First-principles data

[r2SCAN+rVV10] PbBiTe₃ (R3̄): incompressibility = 25 GPa